Calculated properties

We ran LDA on orthorhombic Ge₅Si (Imm2, No. 44) (+0.75% (001) biaxial strain) and found that its hole mass (harmonic mean over directions) is 0.087 m_e, its energy relative to the unstrained cell is 1.076 meV/atom and its mean in-plane stress, positive in tension is 1.074 GPa.

We ran GGA-PBE on W5MoN6 (Pmm2) and found that its longest distance from Mo to its first shell of neighbours is 2.329 Å.

When rhombohedral Al₈P₃As₅ (R3m, No. 160) (+2% (0001) biaxial strain) is calculated with GFN1-xTB (tight binding), the volume is 22.1 Å³/atom.

When MoReSe4 (Cm) is calculated with GGA-PBE (remark: doubtful: it includes the strain energy of another functional's geometry), the formation energy is -0.36 eV/atom.

We ran RPBE on rhombohedral HfZrPb₂O₆ (R3m, No. 160) and found that its mean electron effective mass is 0.36 m_e.

We ran GGA-PBEsol on a sheet of InGaSe2 (+2% uniaxial strain along a shortest lattice vector, other dimensions held) (remark: doubtful) and found that its ionization energy is 6.00 eV.

When tetragonal VInSr₂O₆ (P4/mmm, No. 123) (fixed Ba₂InVO₆ cell) is calculated with rSCAN, the density of states within about 0.2 eV of the Fermi level is 0.083 states/eV per atom.

When tetragonal Ni₉PtCoMn (P4mm, No. 99) is calculated with GGA-PBEsol, the density of states within about 0.4 eV of the Fermi level is 1.317 states/eV per atom, the spin polarisation near the Fermi level is -42.84 % and the largest spin moment on one atom is 3.198 μB.